First-principles data

bare W(110) versus amorphous SiO2 with 4.1 OH per nm², initial uptake of HfCl4 after the inhibitor 3-hexyne (100 Pa; a full layer wherever it stays), precursor at 10 Pa by transition-state theory on rev-vdW-DF2//r2SCAN+rVV10 (no better than guessing on published processes) (remark: this method missed its lab check on sticking probabilities; first steps on ideal surfaces, not a film's selectivity; one patch of a glass that a learned potential made; the limits are for a further step that takes 1 s or no time; the slab has a lower form; this approach missed its lab check on selectivity; uptake on W(110) may be too low) => lower limit of log10 of the uptake rate on W(110) over that on SiO2 (150 °C) -29.6, lower limit of log10 of the uptake rate on W(110) over that on SiO2 (250 °C) -27.0, lower limit of log10 of the uptake rate on W(110) over that on SiO2 (350 °C) -24.8, upper limit of log10 of the uptake rate on W(110) over that on SiO2 (150 °C) -21.0, upper limit of log10 of the uptake rate on W(110) over that on SiO2 (250 °C) -17.6, upper limit of log10 of the uptake rate on W(110) over that on SiO2 (350 °C) -14.9